First-principles data

1. freestanding (001)-oriented ZrO2 thin film 6 cation layers thick, cut from the ferroelectric orthorhombic Pca2_1 phase, polar axis ∥ c, 1 (O → 2 Cl)/27 Å² on each face, +/− faces defined by as-cut P: r²SCAN+rVV10 (remark: not checked against measurements; the film left that phase as it relaxed, and what it became depends on the search; rough, as the bare film leaves this phase) energy change from the bare film (per O replaced by 2 Cl, taking up HCl and giving off H2O, negative if favorable) -1.327 eV
2. freestanding (001)-oriented Hf0.5Zr0.5O2 thin film 6 cation layers thick, cut from the ferroelectric orthorhombic Pca2_1 phase, polarization along c, Hf and Zr on alternating planes, (1×2) surface cell of 53 Å² with 2 OH⁻ bound to the positive side and 2 H⁺ to the negative side: r²SCAN on r²SCAN+rVV10 geometries (remark: not checked against measurements; rough, as the bare film leaves this phase) energy change from the bare film (per pair of charges put on the faces, taking up H2O, negative if favorable) -1.342 eV
3. isolated slab with 6 metal-atom layers built from bulk P42/nmc HfO2 in the (110) orientation, each surface loses 1 O per 26 Å² cell and gains 2 F per O lost, hkl referred to a 3.6 × 3.6 × 5.2 Å cell: r²SCAN on r²SCAN+rVV10 geometries (remark: not checked against measurements; it may have no barrier to the lower form; the bare film was held to its symmetry; only metastable) energy change from the bare film (per O replaced by 2 F, taking up HF and giving off H2O, negative if favorable) -2.721 eV